DFT results

HSE06 predicts that Au substituting for Ni in Ir2Ni (I4/mmm) (1 in 9) has a near-Fermi-level density of states (DOS, window half-width ≈ 0.4 eV) of 0.615 states/eV per atom.

TASK gives Fe substituting for Si (Fe<sub>Si</sub>) in Hf<sub>5</sub>Si<sub>3</sub> (P6<sub>3</sub>/mcm) (8.33% Fe) a near-Fermi-level density of states (DOS, window half-width ≈ 0.4 eV) of 0.450 states/eV per atom, a spin polarization ratio near the Fermi energy of -5.62 %, a total spin magnetic moment of the cell of 2.812 μB and a max. atomic spin moment m<sub>s</sub> of 2.803 μB.

HSE06 predicts that a (11-20)-oriented film of Ag<sub>5</sub>Al (about 9 Å thick ({110} on the underlying cubic axes)) has a near-Fermi-level density of states (DOS, window half-width ≈ 0.2 eV) of 0.322 states/eV per atom.

DD-PBE0 predicts that Te substituting for As (Te<sub>As</sub>) in Cs<sub>2</sub>GeAs<sub>2</sub> (Ibam) (1 in 12) has a computed highest occupied to lowest unoccupied eigenvalue gap of 0.842 eV, a total spin magnetic moment of the cell of 1 μB and a max. atomic spin moment m<sub>s</sub> of 0.120 μB.

HSE06+D3(BJ) gives Bi substituting for Re (Bi<sub>Re</sub>) (next to 4 S and 2 Se) in MoReS<sub>3</sub>Se (Pmm2) (1 in 4) (remark: doubtful: it includes the strain energy of another functional's geometry) a substitutional energy of 3.2 eV.

HSE06 gives tetragonal YSF (1 0 0) (3.7 Å film) an avg. NN distance r<sub>NN</sub> of 2.451 Å, a slab thickness between the outermost nuclei of 2.994 Å and a minimum distance between any two atoms of 2.356 Å.

r²SCAN gives a (110)-oriented film of Co<sub>2</sub>Pt (about 7 Å thick ({100} on the underlying cubic axes)) a near-Fermi-level density of states (DOS, window half-width ≈ 0.2 eV) of 0.892 states/eV per atom, a spin polarization ratio near the Fermi energy of -61.42 % and a max. atomic spin moment m<sub>s</sub> of 2.160 μB.

LDA gives 2H-TaS2 (P63/mmc) a near-Fermi-level density of states (DOS, window half-width ≈ 0.4 eV) of 0.655 states/eV per atom.

PBEsol predicts that NbVC (0 1 0) (C2/m) (9.0 Å film) has a surface energy σ of 3.2 J/m².

PBEsol gives ScNbRuRh (1 1 0) (F-43m) (11.2 Å film) a near-Fermi-level density of states (DOS, window half-width ≈ 0.2 eV) of 0.733 states/eV per atom.

r²SCAN gives La<sub>8</sub>SiSb<sub>5</sub> (I-4) a lattice parameter along the a axis of 9.637 Å and a lattice constant c of 9.714 Å.

LDA predicts that RbCl<sub>3</sub> (P-1) (remark: doubtful: it includes the strain energy of another functional's geometry) has a ΔE<sub>f</sub> of -1.2 eV atom⁻¹.

SCAN predicts that Cu substituting for Co (Cu<sub>Co</sub>) in CoWP<sub>2</sub> (P6<sub>3</sub>/mmc) (1 in 8) has a near-Fermi-level density of states (DOS, window half-width ≈ 0.4 eV) of 0.352 states/eV per atom.

r²SCAN gives Nb<sub>4</sub>VGe<sub>3</sub> (I4/mcm) a near-Fermi-level density of states (DOS, window half-width ≈ 0.4 eV) of 0.555 states/eV per atom.

PBEsol gives MoCo<sub>2</sub>Al (P4/mmm) a θ<sub>D</sub> from the mean sound velocity of 588.2 K.

r²SCAN predicts that a neutral Ga vacancy in Pt6AuGa (P4/mmm) (32-atom cell, from the pure elements) has an E<sub>f</sub> of 2.4 eV.

HSE06 predicts that Cr substituting for Al (Cr<sub>Al</sub>) (site 2 of 3) in Al<sub>4</sub>CO<sub>4</sub> (Cmc2<sub>1</sub>) (1 in 24) has a lattice parameter along the a axis of 5.780 Å, a b of 8.551 Å, a lattice constant c of 9.101 Å, a mean distance between the dopant and its 4 nearest neighbours of 1.942 Å and a lattice volume change on a per-atom basis of 0.846 %.

HSE06 predicts that MoPt3Ni3 (P63/m) has a near-Fermi-level density of states (DOS, window half-width ≈ 0.4 eV) of 0.534 states/eV per atom.

MACE-MPA-0 (machine-learned potential) predicts that a neutral Al monovacancy (V<sub>Al</sub>) (site 1 of 2) in GaAl<sub>2</sub>BAs<sub>4</sub> (R3m) (32-atom cell, from the pure elements) has an E<sub>f</sub> of 2.8 eV.

HSE06 predicts that Ag<sub>9</sub>BS<sub>6</sub> (P1) has a computed largest spacing between adjacent energy levels near the Fermi level of 1.201 eV and a computed highest occupied to lowest unoccupied eigenvalue gap of 1.201 eV.

WC predicts that NaCu<sub>3</sub>ZrSe<sub>2</sub>S<sub>2</sub> (Cmm2) has a hole effective mass m<sub>h</sub>* harmonically averaged over directions of 0.785 m0.

r²SCAN gives a neutral Si monovacancy (V<sub>Si</sub>) (site 5 of 7) in Si<sub>7</sub>C<sub>4</sub>Ge<sub>3</sub> (P1) (28-atom cell) a near-Fermi-level density of states (DOS, window half-width ≈ 0.4 eV) of 0.140 states/eV per atom.

HSE06 gives ThNp3O4Se4 (I4mm) a max. atomic spin moment m<sub>s</sub> of 3.161 μB.

PBEsol predicts that HfNb<sub>5</sub>C<sub>4</sub> (1 0 0) (C2/m) (19.9 Å film) has a near-Fermi-level density of states (DOS, window half-width ≈ 0.2 eV) of 0.529 states/eV per atom.